BaSrV4N8 (P-31m), at 300 K by r²SCAN → ω at 50% κ_ph accumulation (100 nm grains) 79 cm-1, ω at 90% κ_ph accumulation (100 nm grains) 321 cm-1
NbBr4 (C2/m), absolute temperature 300 K by r2SCAN+rVV10 → ω at 50% κ_ph accumulation (100 nm grains) 42 cm-1, ω at 90% κ_ph accumulation (100 nm grains) 185 cm-1
Al5C3N (P63/mmc), absolute temperature 600 K by r²SCAN → ω at 50% κ_ph accumulation (100 nm grains) 215 cm-1, ω at 90% κ_ph accumulation (100 nm grains) 459 cm-1
CrMoSe2S2 (P-6m2), at 600 K by r2SCAN+rVV10 → ω at 50% κ_ph accumulation (100 nm grains) 100 cm-1, ω at 90% κ_ph accumulation (100 nm grains) 167 cm-1
PtS2 (Fd-3m), absolute temperature 600 K by r²SCAN → ω at 50% κ_ph accumulation (100 nm grains) 65 cm-1, ω at 90% κ_ph accumulation (100 nm grains) 139 cm-1
black dioptase (CuSiO3) (R-3), at 300 K by r²SCAN → ω at 50% κ_ph accumulation (100 nm grains) 74 cm-1, ω at 90% κ_ph accumulation (100 nm grains) 218 cm-1
ThSe3 (P21/m), absolute temperature 300 K by r2SCAN+rVV10 → ω at 50% κ_ph accumulation (100 nm grains) 42 cm-1, ω at 90% κ_ph accumulation (100 nm grains) 126 cm-1
Sr2YBiO6 (P21/c), absolute temperature 300 K by r²SCAN → ω at 50% κ_ph accumulation (100 nm grains) 64 cm-1, ω at 90% κ_ph accumulation (100 nm grains) 191 cm-1